Within DD-r²SCANH with spin-orbit coupling, Y<sub>2</sub>ZrO<sub>5</sub> (Cmcm, no. 63) is found to have an excess of the least direct gap over the band gap by DD-r2SCANH of 0.09 eV.
As measured, ZnIn2S4 (hexagonal, P63mc) has an optical gap of 2.44 eV (powder, hydrothermal flower-like particles about 1 um across, approximate value, UV-vis diffuse reflectance). cubic ZnIn<sub>2</sub>S<sub>4</sub> (Fd-3m, no. 227) was studied in HSE, where its calculated least direct gap equals 2.48 eV.
Rb<sub>2</sub>VO<sub>3</sub> (Cmcm, no. 63) was studied in r²SCAN+U, where its shear modulus equals 29 GPa and its Young's modulus equals 74 GPa.
Within r²SCAN+rVV10, Ba<sub>3</sub>Ag<sub>2</sub> (R-3, no. 148) is found to have a spin polarisation of the current, negative for the minority spin of 5 %, a root-mean-square Fermi velocity of 2.14 10⁵ m/s, a lowest plasma frequency of any direction of 1.73 eV, a resistivity times mean free path of 38.0 10⁻¹⁶ Ω m², a resistivity times mean free path, along the best axis of 36.4 10⁻¹⁶ Ω m² and a resistivity times mean free path, along the worst axis of 38.8 10⁻¹⁶ Ω m².
Fe<sub>7</sub>Ni<sub>5</sub> (P4/mmm, no. 123) was studied in r²SCAN, where its largest atomic moment equals 2.95 μB, its magnetisation equals 1.98 T, its size of the spin polarisation at Fermi level equals 58 % and its lead of parallel spins over the best other order equals 20 meV per magnetic atom.
Within r²SCAN, zircon-type CeSiO<sub>4</sub> is found to have a lattice thermal conductivity in its best direction at 300 K by the Boltzmann equation in r2SCAN of 13.01 W/(m K).
the (100) BaAuSi surface (P2<sub>1</sub>3, no. 198) was studied in r²SCAN, where its surface energy equals 0.78 J/m2.
Within r²SCAN+U, Zn<sub>4</sub>CoO<sub>5</sub> (P3m1, no. 156) is found to have a free path beyond which half of the heat is carried at 300 K by the Boltzmann equation in r2SCAN+U of 89.6 nm and a share of the heat-carrying phonons' scattering that is by four-phonon collisions at 300 K by the Boltzmann equation in r2SCAN+U of 15.0 %.
In the lab, Al2O3 (phase not stated) shows an electronic permittivity of 3.1 (square of refractive index). Within r²SCAN, theta-Al<sub>2</sub>O<sub>3</sub> is found to have an electronic permittivity by r2SCAN of 2.97.
Within r²SCAN, LaNb<sub>7</sub>O<sub>12</sub> (P2<sub>1</sub>/c, no. 14) is found to have an electronic permittivity by r2SCAN of 9.87.
Within perturbation theory (r²SCAN), Ag<sub>2</sub>BeGeO<sub>4</sub> (Pc, no. 7) (temperature: 300, bands: hse06, carriers: holes, doping: 19) is found to have an electronic permittivity, as AMSET was given it of 4.3.
The (111) surface of La2NiOsO6 (P21/c) was studied in r²SCAN, where its surface energy equals 1.26 J/m2.
Within a fit to the RPA's screening (on r²SCAN's bands), chalcopyrite LiGaTe<sub>2</sub> is found to have an inverse range of the screening of 1.12 Å⁻¹.
Within rev-vdW-DF2, La<sub>4</sub>ZnTe<sub>3</sub> (Cmmm, no. 65) is found to have a density of 6.37 g/cm³, an energy above competing phases of 42 meV/atom and a states at Fermi level of 0.63 per eV per atom.
Within r²SCAN, ErNiRh<sub>2</sub>B (P4/mmm, no. 123) is found to have a share of the positive part of the expansion at 300 K that modes with a negative Grüneisen parameter cancel, by r2SCAN of 0.00 %, a mean linear thermal expansion at 300 K in the full quasi-harmonic approximation by r2SCAN of 8.8 10⁻⁶/K and a thermal stress on silicon for each kelvin (from the expansion by r2SCAN) of 1.89 MPa/K.
PdPt<sub>4</sub> (Immm, no. 71) was studied in GGA-PBEsol, where its magnetic moment equals 0.00 μB/atom.